First-principles data

When HfZrBiP in P63mc is calculated with r2SCAN, the maximum ρλ over the transport axes is 47.8 ×10⁻¹⁶ Ω m².

When C8H6O5Pb in P21/c is calculated with r2SCAN+rVV10, the shortest H–O bond length is 0.98 Å, the shortest H–C bond length is 1.08 Å, the shortest C–O bond length is 1.26 Å, the C–C nearest-neighbor distance is 1.38 Å and the shortest Pb–O bond length is 2.46 Å.

When BaInAlF6 in P3m1 is calculated with r2SCAN, the average Bader volume per Ba atom is 23.5 Å3, the average Bader volume per In atom is 23.0 Å3, the average Bader volume per Al atom is 3.0 Å3 and the average Bader volume per F atom is 13.5 Å3.

When Pd2P in Pnma is calculated with r2SCAN, the electron occupation of the 4d subshell per palladium atom is 9.1, the EF-referenced center of mass of the occupied Pd 4d partial DOS is -3.78 eV, the electron occupation of the 3p subshell per phosphorus atom is 3.5 and the EF-referenced center of mass of the occupied P 3p partial DOS is -5.23 eV.

When Cu3O4 in Ibam is calculated with r2SCAN, the N(EF) is 0.32 per eV per atom.

When La2Ni4Ga3 in Cmce is calculated with r2SCAN, the La 5d partial density of states at the Fermi level per eV per La atom is 0.70, the La 4f partial density of states at the Fermi level per eV per La atom is 0.094, the Ni 3d partial density of states at the Fermi level per eV per Ni atom is 0.64, the Ga 4s partial density of states at the Fermi level per eV per Ga atom is 0.049 and the Ga 4p partial density of states at the Fermi level per eV per Ga atom is 0.51.

When Y2GaSbO7 in Imma is calculated with r2SCAN, the average partial charge on yttrium by Bader partitioning is 2.27 e, the average partial charge on gallium by Bader partitioning is 2.02 e, the average partial charge on antimony by Bader partitioning is 3.08 e and the average partial charge on oxygen by Bader partitioning is -1.38 e.

We ran HSE06 on BaAg2MgV2O8 in P-3 and found that its calculated band-gap energy is 4.4 eV.